Computed values

orthorhombic ZrRuSi2(010) slab (Pmc2_1, no. 26), 14.1 Å thick film / GGA-PBEsol / average nearest-neighbor distance 2.493 angstrom / geometric slab thickness excluding atomic radii 13.03 angstrom / separation of the closest pair of atoms 2.414 angstrom
cubic Au3Cu (Pm-3m, no. 221), Pt on the Cu site (Pt(Cu)), on 1 of 8 sublattice sites / revPBE (remark: doubtful: it includes the strain energy of another functional's geometry) / energy of substitution 0.30 eV
Ti2TaAl5 (P4/mmm), neutral Ta vacancy, 32-atom cell / GGA-PBEsol / electronic density of states near the Fermi level (within about 0.4 eV) 0.596 states/eV per atom
beta-zirconium nitride chloride, nanosheet, number of layers: 2 / LDA / VBM depth below vacuum 6.84 eV
InS (P63/mmc), sheet, 2 layers / HSE06@PBE / theoretical energy gap 2.12 eV; vs measured: bulk InS (orthorhombic, Pnnm): band gap 2.07 eV (4.2 K)
rhombohedral RbLuSe2(11-20) slab (R-3m, no. 166), 6.2 Å thick film / HSE06@PBE / theoretical energy gap 2.45 eV
orthorhombic Ta5TiC6 (Cmmm, no. 65), Ge on the C site (Ge(C)) (site 1 of 4), dopant: Ge, 8.33% / GGA-PBE / electronic density of states near the Fermi level (within about 0.4 eV) 0.310 states/eV per atom
Pt2Al3 (P-3m1), neutral Pt interstitial, 30-atom cell / GGA-PBEsol (remark: doubtful) / electronic density of states near the Fermi level (within about 0.4 eV) 0.201 states/eV per atom
Hf2Ru2AsP (P-6), Ge substituting for As (next to 6 Hf and 3 Ru), 1 in 6 / LDA / electronic density of states near the Fermi level (within about 0.4 eV) 0.477 states/eV per atom
orthorhombic EuAg3Au2 (Cmmm, no. 65) / GGA-PBEsol / average distance between Ag and its 6 nearest neighbours 2.784 angstrom
trigonal ordered Ta0.75Nb0.25S1.75Se0.25 (P3m1, no. 156), I on the Se site (I(Se)), on 1 of 4 sublattice sites / PET-OMat-S (machine-learned potential) (remark: doubtful: it includes the strain energy of another functional's geometry) / energy of substitution 0.22 eV
monoclinic NbW3S4Se4 (Cm, no. 8), nanosheet, 1L / r2SCAN+D3(BJ) / average nearest-neighbor distance 2.451 angstrom / thickness t measured between outermost atomic centres 3.434 angstrom / unit-cell parameter a 6.583 angstrom / unit-cell edge length b 11.37 angstrom